Sr₃TeO₆ [R3̄, rhombohedral]
functional: r²SCAN
ρ_calc: 5.39 g cm⁻³
formation energy with respect to competing phases: 20 meV/atom
cohesive energy Ec: 5.01 eV/atom

MgRhH₂ [P4/mmm, tetragonal]
functional: r²SCAN
ρ_calc: 5.80 g cm⁻³
formation energy with respect to competing phases: -15 meV/atom
cohesive energy Ec: 3.36 eV/atom
DOS(EF): 0.14 per eV per atom

Ca₂NI [P6₃/mmc, hexagonal]
functional: r²SCAN
ρ_calc: 4.03 g cm⁻³
formation energy with respect to competing phases: -69 meV/atom
cohesive energy Ec: 3.93 eV/atom

Cs₂CdO₂ [I4/mmm, tetragonal]
functional: r²SCAN
ρ_calc: 4.81 g cm⁻³
formation energy with respect to competing phases: 39 meV/atom
cohesive energy Ec: 2.82 eV/atom